Li2ICl in P4/mmm by PBE (remark: doubtful: the cell and its end members may not have kept one structure) → mixing enthalpy with respect to Fm3̄m LiCl and Fm3̄m LiI 75.16 meV per atom